Calculated properties

formula	symmetry	system	method	remark	result
Pd$_4$Ge	No. 10	-	HSE	-	DOS within ~0.4 eV of E$_F$ 0.310 states/eV per atom
Ga$_6$AlAsSb$_6$	No. 44	uniaxial [100] strain of -0.5%	r²SCAN	without LO-TO splitting	maximum zone-center phonon frequency (no LO-TO splitting) 327 1/cm
Sc$_5$Al$_3$N$_8$	No. 47	-	PET-OMAD-S (machine-learned potential)	-	K$_0$ 215 GPa
HfTiMoZn	No. 99	-	HSE	-	calculated band gap 0.0 eV
In$_6$P$_3$SbAs$_2$	No. 12	-	r²SCAN	-	atomic volume 23 Å3/atom
Rb$_2$Li$_2$SSe	No. 99	-	RS-DDH	-	calculated band gap 4.3 eV
La$_2$Al$_2$SeS$_3$	No. 6	-	HISS	-	directional harmonic mean hole mass ⟨1/m$_h$*⟩⁻¹ 0.899 m0; modulus of rigidity (Hill average) 44.29 GPa; Hill Young's modulus E$_H$ 103.3 GPa; ω$_{max}$(Γ) of the simulation cell 418.7 1/cm; VRH Poisson's ratio 0.167; longitudinal wave velocity of the polycrystalline aggregate 4.835 km/s
In$_4$N$_3$Sb	No. 6	-	r²SCAN	without LO-TO splitting	maximum zone-center phonon frequency (no LO-TO splitting) 525 1/cm